Relaxed structures from a DFT study of Hf on Au's site at the 1/2⟨110⟩ edge dislocation in Au (Fm-3m)

They can include metastable forms and reference structures, such as a clean host or a free molecule. Learned potentials proposed many of the starting structures, and made any amorphous part.

The defect in the perfect supercell (Au287Hf), relaxed in PBEsol with the first 48 atoms held:
288
Lattice="23.0967 0 0 11.5484 21.2157 0 0 0 10.0012" pbc="T T T"
Au 5.774 7.072 0
Au 8.661 7.072 0
Au 11.548 7.072 0
Au 14.436 7.072 0
Au 10.105 2.357 0.833
Au 18.766 9.429 0.833
Au 21.653 9.429 0.833
Au 24.54 9.429 0.833
Au 21.653 16.501 0.833
Au 8.661 4.715 1.667
Au 11.548 4.715 1.667
Au 20.21 11.787 1.667
Au 23.097 11.787 1.667
Au 10.105 0 2.5
Au 7.218 7.072 2.5
Au 10.105 7.072 2.5
Au 12.992 7.072 2.5
Au 21.653 14.144 2.5
Au 17.323 9.429 3.334
Au 20.21 9.429 3.334
Au 23.097 9.429 3.334
Au 25.984 9.429 3.334
Au 10.105 4.715 4.167
Au 21.653 11.787 4.167
Au 5.774 7.072 5.001
Au 8.661 7.072 5.001
Au 11.548 7.072 5.001
Au 14.436 7.072 5.001
Au 10.105 2.357 5.834
Au 18.766 9.429 5.834
Au 21.653 9.429 5.834
Au 24.54 9.429 5.834
Au 21.653 16.501 5.834
Au 8.661 4.715 6.668
Au 11.548 4.715 6.668
Au 20.21 11.787 6.668
Au 23.097 11.787 6.668
Au 10.105 0 7.501
Au 7.218 7.072 7.501
Au 10.105 7.072 7.501
Au 12.992 7.072 7.501
Au 21.653 14.144 7.501
Au 17.323 9.429 8.334
Au 20.21 9.429 8.334
Au 23.097 9.429 8.334
Au 25.984 9.429 8.334
Au 10.105 4.715 9.168
Au 21.653 11.787 9.168
Au 2.891 0.001 0.005
Au 8.663 0.002 0
Au 11.549 0.001 0.001
Au 14.434 0 0.002
Au 17.321 0 0.006
Au 25.982 7.071 -0.001
Au 8.663 14.143 0.003
Au 11.548 14.145 0.002
Au 17.325 14.144 0
Au 20.211 14.143 0
Au 23.097 14.143 0
Au 25.983 14.143 0
Au 11.544 21.207 0.002
Au 31.767 21.202 0.002
Au 1.451 2.368 0.839
Au 4.333 2.358 0.835
Au 7.218 2.357 0.835
Au 12.992 2.357 0.835
Au 15.876 2.358 0.836
Au 18.759 2.367 0.838
Au 21.652 2.361 0.832
Au 7.218 9.431 0.834
Au 10.106 9.429 0.835
Au 12.992 9.43 0.834
Au 15.881 9.427 0.833
Au 27.426 9.428 0.833
Au 10.103 16.511 0.823
Au 13.009 16.488 0.839
Au 15.883 16.5 0.832
Au 18.769 16.501 0.833
Au 24.538 16.501 0.835
Au 27.424 16.501 0.834
Au 30.297 16.488 0.839
Au 2.894 4.724 1.671
Au 5.775 4.714 1.668
Au 14.434 4.714 1.669
Au 17.315 4.724 1.671
Au 20.208 4.716 1.666
Au 23.097 4.716 1.666
Au 8.663 11.787 1.67
Au 11.549 11.787 1.67
Au 14.437 11.785 1.665
Au 17.323 11.787 1.666
Au 25.983 11.787 1.667
Au 28.871 11.785 1.667
Au 11.542 18.858 1.656
Au 14.443 18.858 1.657
Au 17.327 18.859 1.671
Au 20.21 18.859 1.667
Au 23.096 18.858 1.667
Au 25.98 18.858 1.673
Au 28.864 18.859 1.657
Au 31.769 18.857 1.657
Au 1.446 -0.001 2.504
Au 4.335 0.002 2.501
Au 7.219 0.002 2.501
Au 12.992 0.001 2.502
Au 15.876 0.001 2.503
Au 18.767 -0.002 2.503
Au 21.654 0.014 2.52
Au 4.334 7.077 2.503
Au 15.875 7.076 2.503
Au 18.765 7.074 2.499
Au 21.652 7.077 2.496
Au 24.54 7.074 2.499
Au 10.106 14.136 2.512
Au 12.992 14.141 2.504
Au 15.878 14.145 2.499
Au 18.767 14.144 2.499
Au 24.54 14.144 2.5
Au 27.429 14.145 2.5
Au 30.315 14.14 2.504
Au 2.889 2.358 3.335
Au 5.775 2.358 3.336
Au 8.662 2.358 3.334
Au 11.548 2.359 3.334
Au 14.434 2.358 3.337
Au 17.321 2.356 3.334
Au 20.207 2.362 3.333
Au 23.098 2.36 3.333
Au 5.775 9.431 3.335
Au 8.661 9.428 3.334
Au 11.55 9.428 3.334
Au 14.435 9.431 3.334
Au 11.55 16.503 3.328
Au 14.438 16.503 3.337
Au 17.324 16.5 3.332
Au 20.21 16.5 3.335
Au 23.096 16.5 3.334
Au 25.983 16.501 3.334
Au 28.868 16.504 3.338
Au 31.756 16.502 3.33
Au 4.332 4.714 4.17
Au 7.219 4.715 4.169
Au 12.991 4.716 4.169
Au 15.878 4.713 4.17
Au 18.764 4.717 4.167
Au 21.652 4.726 4.161
Au 24.54 4.716 4.166
Au 7.219 11.784 4.17
Au 10.106 11.775 4.175
Au 12.995 11.784 4.169
Au 15.88 11.788 4.165
Au 18.767 11.786 4.166
Au 24.539 11.786 4.166
Au 27.426 11.787 4.165
Au 13.004 18.858 4.169
Au 15.88 18.858 4.168
Au 18.769 18.858 4.167
Au 21.653 18.858 4.167
Au 24.538 18.859 4.168
Au 27.427 18.858 4.169
Au 30.302 18.858 4.169
Au 33.202 18.858 4.169
Au 0.002 -0.001 5.008
Au 5.775 0 5.002
Au 8.662 0.001 5
Au 11.548 0.001 5
Au 14.434 0.001 5.004
Au 17.32 -0.002 5
Au 17.323 7.07 5
Au 20.209 7.073 5.001
Au 23.097 7.073 5.001
Au 25.983 7.07 5
Au 8.66 14.141 5.003
Au 11.552 14.138 5.003
Au 14.437 14.144 5.002
Au 17.324 14.143 4.998
Au 20.21 14.143 5.001
Au 23.096 14.143 5
Au 25.983 14.143 4.999
Au 28.869 14.143 5.001
Au 14.438 21.213 4.998
Au 31.756 21.213 5.009
Au 1.443 2.361 5.833
Au 4.33 2.356 5.836
Au 7.218 2.357 5.835
Au 12.991 2.358 5.835
Au 15.879 2.356 5.837
Au 18.766 2.36 5.832
Au 21.652 2.365 5.825
Au 7.219 9.427 5.835
Au 10.106 9.424 5.839
Au 12.993 9.427 5.835
Au 15.883 9.425 5.831
Au 27.424 9.425 5.832
Au 10.104 16.487 5.818
Au 12.991 16.503 5.835
Au 15.882 16.5 5.833
Au 18.766 16.5 5.832
Au 24.539 16.5 5.834
Au 27.423 16.5 5.835
Au 30.312 16.502 5.833
Au 2.887 4.715 6.668
Au 5.774 4.714 6.668
Au 14.435 4.714 6.669
Au 17.321 4.715 6.67
Au 20.209 4.714 6.665
Au 23.095 4.714 6.666
Au 8.661 11.785 6.669
Au 11.55 11.785 6.67
Au 14.443 11.777 6.664
Au 17.324 11.787 6.666
Au 25.983 11.787 6.667
Au 28.864 11.777 6.665
Au 11.538 18.86 6.681
Au 14.442 18.858 6.68
Au 17.326 18.858 6.663
Au 20.211 18.859 6.668
Au 23.096 18.858 6.667
Au 25.979 18.858 6.664
Au 28.863 18.858 6.681
Au 31.764 18.858 6.682
Au 1.461 0.013 7.499
Au 4.335 0 7.502
Au 7.221 0 7.5
Au 12.989 0 7.502
Au 15.874 0.001 7.504
Au 18.749 0.012 7.498
Au 4.332 7.073 7.502
Au 15.878 7.074 7.502
Au 18.766 7.071 7.501
Au 21.652 7.072 7.499
Au 24.54 7.07 7.5
Au 10.106 14.14 7.505
Au 12.999 14.134 7.498
Au 15.882 14.143 7.5
Au 18.766 14.144 7.5
Au 24.54 14.144 7.5
Au 27.425 14.143 7.501
Au 30.307 14.133 7.497
Au 33.204 21.205 7.516
Au 2.889 2.361 8.338
Au 5.775 2.357 8.335
Au 8.661 2.358 8.334
Au 11.547 2.358 8.334
Au 14.433 2.357 8.335
Au 17.32 2.362 8.339
Au 20.21 2.356 8.335
Au 23.095 2.358 8.334
Au 5.776 9.43 8.335
Au 8.662 9.43 8.336
Au 11.549 9.43 8.336
Au 14.435 9.43 8.336
Au 11.54 16.514 8.335
Au 14.437 16.501 8.331
Au 17.324 16.502 8.334
Au 20.209 16.5 8.333
Au 23.095 16.499 8.334
Au 25.981 16.501 8.337
Au 28.867 16.5 8.332
Au 31.763 16.509 8.336
Au 4.332 4.717 9.168
Au 7.218 4.715 9.168
Au 12.991 4.715 9.169
Au 15.876 4.716 9.17
Au 18.766 4.713 9.168
Au 21.653 4.717 9.166
Au 24.539 4.713 9.168
Au 7.219 11.787 9.169
Au 10.105 11.784 9.171
Au 12.992 11.788 9.168
Au 15.882 11.784 9.166
Au 18.767 11.787 9.168
Au 24.54 11.787 9.168
Au 27.426 11.784 9.168
Au 12.977 18.859 9.171
Au 15.899 18.858 9.169
Au 18.775 18.859 9.166
Au 21.653 18.858 9.168
Au 24.531 18.858 9.17
Au 27.407 18.859 9.168
Au 30.329 18.857 9.168
Hf 33.202 18.858 9.17
Au 5.777 0 10
Au 17.323 7.071 10
Au 20.209 7.071 10
Au 23.096 7.072 10
Au 14.438 14.139 9.998
Au 28.869 14.14 9.999
